Computed values

compound  symmetry  case  theory  result
MgSn4Se5  R-3m  -1% biaxial strain in the (0001) plane  r2SCAN meta-GGA  lowest Γ-point phonon frequency excluding acoustic modes (imaginary reported as negative) 26.09 1/cm
TaW3Ru2  Cmmm  -  rVV10  average DOS within approximately ±0.2 eV of the Fermi level 1.048 states/eV per atom
HfZrSe3Te  P3m1  -  r²SCAN+D3(BJ)  average DOS within approximately ±0.2 eV of the Fermi level 0.135 states/eV per atom
GaAl3As3Sb  Cm  biaxially strained by -0.5% in the (100) plane  HSE06 hybrid DFT  a-axis length 13.63 angstrom; unit-cell parameter b 4.081 angstrom; lattice constant c 7.070 angstrom; density ρ 4.264 g/cc; average distance from each atom to its closest neighbor 2.477 angstrom; minimum first-shell coordination distance d_min of Al 2.459 angstrom